Calculated properties

| Crystal | Symmetry | System | Functional | Density of states within about 0.2 eV of the Fermi energy [states/eV per atom] | Spin polarization near EF [%] | Maximum local spin moment [Bohr magnetons] |
|---|---|---|---|---|---|---|
| CoRh | P3m1 | on the lattice of CoFe | GGA-PBEsol | 1.293 | -1.66 | 1.455 |